Calculated properties

Formula; Symmetry; Case; Method; Result
BaCuZn3; Pm-3m; cell parameters taken from BaPtZn3; rev-vdW-DF2; DOS near E_F (about ±0.2 eV) 0.631 states/eV per atom
Sc2NbAs3; I4/mmm; -; LAK; DOS near E_F (about ±0.2 eV) 0.537 states/eV per atom
CuAl; Pm-3m; -; GGA-PBEsol; "DOS near E_F (about ±0.2 eV) 0.313 states/eV per atom; mean Fermi speed 8.855 10⁵ m/s"
MgTi2C; R-3m; -; r²SCAN; "DOS near E_F (about ±0.2 eV) 0.523 states/eV per atom; mean Fermi speed 2.932 10⁵ m/s"
2Ha-TaSe2; -; under uniaxial strain of -2% in the [11-20] direction; r²SCAN+D3(BJ); "DOS near E_F (about ±0.2 eV) 0.768 states/eV per atom; ΔE vs. the undeformed cell 4.228 meV/atom; uniaxial normal stress (compression negative) -3.173 GPa"
Cr2Rh3; I4/mmm; [110]–[001] shear strain: +2.25%; OFR2; DOS near E_F (about ±0.2 eV) 0.982 states/eV per atom
rutile MoO2; P4_2/mnm; (110) biaxial strain, ε = +1.5%; TM; "DOS near E_F (about ±0.2 eV) 0.222 states/eV per atom; electron spin polarization in an energy window around E_F 95.36 %; maximum atom-resolved spin moment 1.843 μB"
Au4Zn; I4/mmm; -; GGA-PBEsol; DOS near E_F (about ±0.2 eV) 0.272 states/eV per atom
Nb2Ge; I4/mmm; -; r²SCAN; "DOS near E_F (about ±0.2 eV) 0.505 states/eV per atom; mean Fermi speed 4.725 10⁵ m/s; G_Hill 89.46 GPa; Hill Young's modulus E_H 230.2 GPa; second-order elastic constant C11 279.3 GPa; second-order elastic constant C12 130.1 GPa"
1T-PtSe2; P-3m1; +1% uniaxial strain along [11-20]; r²SCAN+rVV10; "DOS near E_F (about ±0.2 eV) 0.182 states/eV per atom; mean Fermi speed 3.569 10⁵ m/s"
TaTiCo2; P4/mmm; -4.5% uniaxial strain along [001], other dimensions held; HLE17; "DOS near E_F (about ±0.2 eV) 1.274 states/eV per atom; mean Fermi speed 3.303 10⁵ m/s"
RhAgNiAl5; P3m1; -; HSE; DOS near E_F (about ±0.2 eV) 0.183 states/eV per atom